Computed values

[ωB97X-D3(BJ)] transition state of the gas-phase reaction Hf(CH3)2Cp2 + HOSiH2OSiH2OH → Hf(OSiH2OSiH2OH)(CH3)Cp2 + CH4, singlet path; path: direct proton transfer from the second OH; second reactant: a molecular model of a pair of neighbouring silanols; surface modeled: silica: incipient Hf–O bond distance = 2.38 Å, Mayer bond order (MBO) of the Hf–O bond being formed = 0.37, incipient H–C bond distance = 2.37 Å, Mayer bond order (MBO) of the H–C bond being formed = 0.05, incipient H–O bond distance = 3.21 Å, Mayer bond order (MBO) of the H–O bond being formed = 0.00
[B3LYP-D4/C-PCM] second transition state in the aqueous cleavage of the Hf-O bond of Hf(OH)3-OZr(OH)3 (a cluster model of doped or mixed HfO2) by HF2⁻, 3 further explicit waters, etchant at 1 mol/L, a path on which the metal first binds the new group; at this point: Hf-F forms: Hf–O distance to the leaving group = 2.183 Å, imaginary-mode frequency ν_i (magnitude) = 106 cm-1, Hf···F distance for the bond being formed = 2.843 Å, entering group–reaction centre–leaving group angle = 59 °